First-principles data

[DFT (r2SCAN)] GaAlSb2 in P-4m2: me* = 0.13 m_0